DFT results

According to rVV10, a neutral vacant selenium site (site 3 of 8) in In$_6$SSe$_8$ (Cm) (simulation box of 45 atoms) has a density of states within about 0.4 eV of the Fermi energy of 0.096 states/eV per atom.
According to r²SCAN+rVV10, NbCr$_2$SeS$_5$ (Cm) has a density of states within about 0.4 eV of the Fermi energy of 0.370 states/eV per atom, a spin polarisation near the Fermi level of 55.79 %, a highest spin moment of any atom of 2.848 Bohr magnetons and an energy relative to the composition-weighted average of NbCr$_2$Se$_6$ and NbCr$_2$S$_6$ in their C2/m forms of -7.494 meV per atom.
At the PBEsol level, FeRh4ZnPb2 (P4/mmm) shows a density of states within about 0.4 eV of the Fermi energy of 0.693 states/eV per atom, a spin polarisation near the Fermi level of -52.82 % and a highest spin moment of any atom of 3.173 Bohr magnetons.
At the HSE06 level, neutral rhodium on the platinum site in scandium rhodium platinum boride Sc$_2$Rh$_4$Pt$_2$B (I4/mmm) (simulation box of 36 atoms) shows a density of states within about 0.4 eV of the Fermi energy of 0.524 states/eV per atom.
According to HSE06, neutral magnesium on the cobalt site in magnesium ruthenium cobalt antimonide Mg$_2$RuCoSb$_2$ (C2/c) (simulation box of 24 atoms) has a density of states within about 0.4 eV of the Fermi energy of 0.270 states/eV per atom and a spin polarisation near the Fermi level of 24.53 %.
According to r²SCAN+D3(BJ)-ATM, a substitutional zirconium impurity at the tin site in NiAs-type PtSn (1 in every 16 substituted) has a density of states within about 0.4 eV of the Fermi energy of 0.338 states/eV per atom.
At the rMS-RPBEl level, CuPdAu$_7$ intermetallic (P312) shows a density of states within about 0.4 eV of the Fermi energy of 0.321 states/eV per atom and an energy relative to the composition-weighted average of Pd$_2$Au$_7$ and Cu$_2$Au$_7$ in their P-31m forms of -5.028 meV per atom.
According to OFR2, americium oxychloride (AmOCl) (P4/nmm) (remark: doubtful) has a density of states within about 0.4 eV of the Fermi energy of 1.335 states/eV per atom and a spin polarisation near the Fermi level of 100 %.